Calculated properties

| formula | space group | case | method | remark | isotropic ⁸⁹Y hyperfine coupling a [MHz] | axial ⁸⁹Y hyperfine coupling b (A∥ = a + 2b) [MHz] |
|---|---|---|---|---|---|---|
| cubic Y2O3 | Ia-3 | Al on Y's site, charge +1, spin 1/2, on the Y site with 6 O at a mean 2.28 Å, about C1 symmetry, nucleus: Y with 6 O at 2.23 to 2.40 Å, 2.34 Å from the atom with the most spin | r2SCAN on HSE06 geometries | the isotropic part lacks core polarization | 5.33 | -0.18 |